First-principles data

Q: What does r²SCAN shifted to the HSE06 gap give for CaGa$_2$SnO$_6$ (R3, rhombohedral)?
A: The refractive index at 589 nm (across c) is 1.98 and the refractive index at 589 nm (along c) is 1.94.

Task: estimate the r2SCAN result for SrRhPtGe$_2$ (P4/nmm, tetragonal).
Answer: electrons per atom (filled shells, Rh 4d) 8.4, band centre from the Fermi level (filled shells, Rh 4d) -2.78 eV, electrons per atom (filled shells, Pt 5d) 9.1, band centre from the Fermi level (filled shells, Pt 5d) -3.87 eV, electrons per atom (filled shells, Ge 4s) 1.5 and band centre from the Fermi level (filled shells, Ge 4s) -9.01 eV

Q: What does r²SCAN+rVV10 shifted to the HSE06 gap give for Sr$_3$PbSe$_4$ (Pmmm, orthorhombic)?
A: The refractive index at 589 nm (along a) is 2.68, the refractive index at 589 nm (along b) is 3.13 and the refractive index at 589 nm (along c) is 2.65.

Task: estimate the r2SCAN result for Ti$_6$CTe (R$\bar{3}$m, rhombohedral).
Answer: states at Fermi level with spin-orbit coupling 0.65 per eV per atom